[MS1] monoclinic C30H18 in P21/c, #14, at 2 GPa: electron effective mass = 1.84 m₀
[GGA-PBEsol] orthorhombic GaCoMgO4 in Imma, #74 (remark: doubtful: the gap is so narrow that the bands may be inverted): electron effective mass = 0.65 m₀
[rVV10] CH3BCl5NSi in P21/m (remark: doubtful): electron effective mass = 2.88 m₀
[HSE06+D3] monoclinic C6H14N4O6 in P21/c, #14 (remark: doubtful): electron effective mass = 8.39 m₀
[mBJ] orthorhombic Zr2SrBaO6 in Amm2, #38 (remark: doubtful: the result may have an error that comes from the set-up or the analysis): electron effective mass = 0.63 m₀
[GFN1-xTB (tight binding)] monoclinic WSSe in Pm, #6, +1.5% [001] uniaxial strain (remark: doubtful: it relaxed to a cell whose proportions differ from the given one's by over 8%): electron effective mass = 0.76 m₀
[GGA-PBEsol] Pb4GaTaO8 in Cmmm, at 2 GPa: electron effective mass = 0.33 m₀
[LAK] Rb2PbBr2I2 in I4/mmm: electron effective mass = 0.29 m₀
[DFT-LDA] h-boron nitride: electron effective mass = 0.50 m₀
[HSE] delafossite CuLaO2: electron effective mass = 0.69 m₀
[sX-LDA] Cs2NiBrCl5 in I4mm, +2.4% biaxial strain in the (001) plane, other dimensions held: electron effective mass = 1.18 m₀
[v2-sregTM] monoclinic Hg3Mg2BaO6 in C2/m, #12 (remark: doubtful): electron effective mass = 0.71 m₀
[r²SCAN] trigonal ZnCoBa2O2S2 in P3m1, #156, under biaxial strain of +3.6% in the (0001) plane: electron effective mass = 2.60 m₀
[HSE06+D3] monoclinic ruthenium(VIII) oxide in C2/c, #15, at 3 GPa: electron effective mass = 2.24 m₀
[EV93] orthorhombic Ag2SbAlSe4 in Ama2, #40 (remark: doubtful: the gap is so narrow that the bands may be inverted): electron effective mass = 0.43 m₀
[r2SCAN+D4] C18H14N2S4 in P21/c, +0.5% biaxial strain in the (100) plane (remark: doubtful): electron effective mass = 3.33 m₀